When Be₅Cd₃S₄Se₄ (P3m1, trigonal) is calculated with DFT-HSE06, the calculated band gap is 1.70 eV. We ran DFT-r2SCAN on Ta4Mn3 (I4/mmm) and found that its calculated band gap is 0.00 eV. When Co2Ni3Pt5Cu6 (P1) (P1 order with 62% unlike pairs) is calculated with DFT-HSE06, the calculated band gap is 0.00 eV. When AuCuPtSc (Pmmm, orthorhombic) (+1.5% biaxial strain in the (001) plane) is calculated with DFT-HSE06, the calculated band gap is 0.00 eV. When Sc2PdSb3 (P-4m2) is calculated with optB88-vdW, the calculated band gap is 0.00 eV. When AlCFe₂Ru (P4/mmm, tetragonal) is calculated with PBEsol+DMFT, the calculated band gap is 0.00 eV. When ordered Cd₀.₂₅Mg₀.₅Zn₀.₂₅Te (Pmm2, orthorhombic) is calculated with DFT-HSE06, the calculated band gap is 2.36 eV. When ordered CdSn₀.₅Ge₀.₅P₂ (C2, monoclinic) is calculated with SG4, the calculated band gap is 0.69 eV.